DFT results

DFT (PBEsol) gives an Al-on-Ti substitution in TiSiO4 in F-43m, no. 216 (1/4 substitution) a theoretical largest E_g near the Fermi energy of 3.857 eV and a theoretical gap between the highest occupied and lowest unoccupied levels of 0.000 eV.

HSE06 hybrid DFT predicts that neutral antisite P on the Al sublattice (next to 3 As and 1 P) in GaAl3P2As2 in R3m, no. 160 (calculated in a cell of 32 atoms) (remark: doubtful) has a theoretical largest E_g near the Fermi energy of 0.450 eV.

r2SCAN meta-GGA predicts that Na2MnSnSe4 in I-4, no. 82 has a theoretical largest E_g near the Fermi energy of 1.687 eV and a theoretical gap between the highest occupied and lowest unoccupied levels of 1.687 eV.

SOGGA gives ZnS in P3m1, no. 156 a theoretical largest E_g near the Fermi energy of 2.051 eV and a theoretical gap between the highest occupied and lowest unoccupied levels of 2.051 eV. In experiments on ZnS (phase not stated), the band gap is 3.8 eV (direct).

HSE06 hybrid DFT predicts that a neutral O vacancy (4-fold site) in BaSrGa4O8 in P-31m (42-atom cell) has a theoretical largest E_g near the Fermi energy of 3.821 eV and a theoretical gap between the highest occupied and lowest unoccupied levels of 3.821 eV.

HSE06 hybrid DFT predicts that a neutral Mg interstitial in Mg2Cd3Zn3O8 in Pm (32-atom cell) has a theoretical largest E_g near the Fermi energy of 1.312 eV and a theoretical gap between the highest occupied and lowest unoccupied levels of 1.312 eV.

HSE06 hybrid DFT gives a neutral missing Cd atom in CsGdCdSe3 in Cmcm, no. 63 (calculated in a cell of 36 atoms) (remark: doubtful) a theoretical largest E_g near the Fermi energy of 2.212 eV, a theoretical gap between the highest occupied and lowest unoccupied levels of 0.169 eV, a net spin magnetisation per cell of 40 Bohr magnetons and a highest spin magnetic moment among all atomic sites of 7.032 Bohr magnetons. Experimentally, undoped CsGdCdSe3 (Cmcm) has a band gap of 2.54 eV (single crystal, (001) face).

HSE06 hybrid DFT predicts that a Be-on-Al substitution (site 2 of 5) in GaAl5As3Sb3 in Pm, no. 6 (1/20 substitution) has a theoretical largest E_g near the Fermi energy of 1.270 eV and a theoretical gap between the highest occupied and lowest unoccupied levels of 0.000 eV.

HSEsol predicts that Al2TaNbO8 in C2, no. 5 has a theoretical largest E_g near the Fermi energy of 4.316 eV and a theoretical gap between the highest occupied and lowest unoccupied levels of 4.316 eV.

HSE06 hybrid DFT predicts that K substituting for Sr in SrCa2WN4 in Pmn21 (1 in 4) has a theoretical largest E_g near the Fermi energy of 3.169 eV, a theoretical gap between the highest occupied and lowest unoccupied levels of 0.419 eV, a net spin magnetisation per cell of 1 Bohr magnetons and a highest spin magnetic moment among all atomic sites of 0.365 Bohr magnetons.

HSE06 hybrid DFT predicts that a S-on-O substitution (next to 1 Ge, 1 Hf and 1 Si) in HfGeSi2O8 in Cmm2, no. 35 (1/16 substitution) has a theoretical largest E_g near the Fermi energy of 4.347 eV and a theoretical gap between the highest occupied and lowest unoccupied levels of 4.347 eV.

r2SCAN meta-GGA gives La2Y3LuO9 in P3m1, no. 156 a theoretical largest E_g near the Fermi energy of 4.563 eV and a theoretical gap between the highest occupied and lowest unoccupied levels of 4.563 eV.

HSE06 hybrid DFT predicts that a Se-on-Ni substitution in spinel Ni2GeO4 (12.5% Se substitution) has a theoretical largest E_g near the Fermi energy of 2.111 eV, a theoretical gap between the highest occupied and lowest unoccupied levels of 2.111 eV, a net spin magnetisation per cell of 14 Bohr magnetons and a highest spin magnetic moment among all atomic sites of 1.754 Bohr magnetons.

evGW@r2SCAN predicts that a N-on-O substitution (site 1 of 2) in Mn2InTaO6 in R3, no. 146 (1/24 substitution) has a theoretical largest E_g near the Fermi energy of 4.055 eV and a theoretical gap between the highest occupied and lowest unoccupied levels of 4.055 eV.

HSE06 hybrid DFT gives an As-on-Te substitution in Ba2GeTe2F2 in P-4m2, no. 115 (1/8 substitution) a theoretical largest E_g near the Fermi energy of 0.430 eV and a theoretical gap between the highest occupied and lowest unoccupied levels of 0.000 eV.

GW (G₀W₀@r2SCAN) gives a Si-on-Ge substitution in Hf3GeO8 in I-42m, no. 121 (1/4 substitution) a theoretical largest E_g near the Fermi energy of 6.476 eV and a theoretical gap between the highest occupied and lowest unoccupied levels of 6.476 eV.

AM05 predicts that Sn substituting for Sb (next to 4 Ga) in Ga3AlSb4 in Amm2 (1 in 16) has a theoretical largest E_g near the Fermi energy of 0.217 eV and a theoretical gap between the highest occupied and lowest unoccupied levels of 0.000 eV.

r2SCANh predicts that CdZnS2 in Pmm2, no. 25 has a theoretical largest E_g near the Fermi energy of 2.498 eV and a theoretical gap between the highest occupied and lowest unoccupied levels of 2.498 eV.

HSE12 gives Ba3PtO4 in I4/mmm, no. 139 a theoretical largest E_g near the Fermi energy of 3.518 eV and a theoretical gap between the highest occupied and lowest unoccupied levels of 3.518 eV.

SCAN gives cubic Hf3N4 in I-43d a theoretical largest E_g near the Fermi energy of 1.274 eV and a theoretical gap between the highest occupied and lowest unoccupied levels of 1.274 eV. When it is measured, the band gap is 1.8 eV (cubic (c-Hf3N4)).

r2SCAN+D3(BJ)-ATM gives an Al-on-Cd substitution in Rb2MgCdF6 in P4/mmm, no. 123 (1/4 substitution) a theoretical largest E_g near the Fermi energy of 5.234 eV and a theoretical gap between the highest occupied and lowest unoccupied levels of 0.000 eV.

HSE12 gives a 2D slab of Zr2SeTe3 a theoretical largest E_g near the Fermi energy of 0.362 eV and a theoretical gap between the highest occupied and lowest unoccupied levels of 0.362 eV.

TPSSh predicts that neutral antisite Se on the Si sublattice in KLaSiSe4 in P2_1, no. 4 (calculated in a cell of 28 atoms) has a theoretical largest E_g near the Fermi energy of 1.791 eV and a theoretical gap between the highest occupied and lowest unoccupied levels of 1.791 eV.

HSE06+D3(BJ) predicts that a neutral missing S atom (site 6 of 8) in Hf2ZrTiS8 in P3m1, no. 156 (calculated in a cell of 36 atoms) (remark: doubtful) has a theoretical largest E_g near the Fermi energy of 1.048 eV.

HSE06 hybrid DFT predicts that a Pb-on-Hf substitution in HfGeO4 in C2/c, no. 15 (1/4 substitution) has a theoretical largest E_g near the Fermi energy of 3.479 eV and a theoretical gap between the highest occupied and lowest unoccupied levels of 3.479 eV.

HSE06 hybrid DFT predicts that I substituting for Te (next to 6 Li and 3 Na) in NaLiTe in P-62m (1 in 9) has a theoretical largest E_g near the Fermi energy of 2.269 eV and a highest spin magnetic moment among all atomic sites of 0.027 Bohr magnetons.

DFT (PBEsol) predicts that In3GaTeS3 in Pm, no. 6 has a theoretical largest E_g near the Fermi energy of 0.655 eV and a theoretical gap between the highest occupied and lowest unoccupied levels of 0.655 eV.

HSE06+D3(BJ) gives an I-on-Te substitution (next to 2 Hf and 1 Zr) in Hf3ZrS5Te3 in Pm, no. 6 (1/6 substitution) a theoretical largest E_g near the Fermi energy of 0.256 eV and a theoretical gap between the highest occupied and lowest unoccupied levels of 0.000 eV.

HISS predicts that Li6Nb2PO6 in P1, no. 1 (intermediate pair configuration) (remark: doubtful: the moment doesn't fit the electron count, so bands are partly filled on this k-mesh) has a theoretical largest E_g near the Fermi energy of 0.750 eV, a theoretical gap between the highest occupied and lowest unoccupied levels of 0.000 eV, a net spin magnetisation per cell of 1 Bohr magnetons and a highest spin magnetic moment among all atomic sites of 0.317 Bohr magnetons.

AM05 gives β-Si3N4 a theoretical largest E_g near the Fermi energy of 4.227 eV and a theoretical gap between the highest occupied and lowest unoccupied levels of 4.227 eV. Measurements on Si3N4 (amorphous) find a band gap of 5.0 eV (298 K).

N12 predicts that a S-on-O substitution (site 2 of 3) in NaGeSbO5 in C2/c, no. 15 (1/20 substitution) has a theoretical largest E_g near the Fermi energy of 1.738 eV and a theoretical gap between the highest occupied and lowest unoccupied levels of 1.738 eV.

HSE06 hybrid DFT predicts that a Cd-on-In substitution (site 1 of 2) in CsInBr3 in I4/mmm, no. 139 (1/6 substitution) has a theoretical largest E_g near the Fermi energy of 0.380 eV and a theoretical gap between the highest occupied and lowest unoccupied levels of 0.000 eV.